* orthorhombic magnesium silicon nitride [Pna2₁, orthorhombic]: r2SCAN's bands fitted to HSE06's (with spin-orbit coupling) HSE06+SOC band gap of the bands used 5.53 eV
* Cu₂CdSiTe₂S₂ [Fmm2, orthorhombic]: r2SCAN's bands fitted to HSE06's (with spin-orbit coupling) HSE06+SOC band gap of the bands used 1.14 eV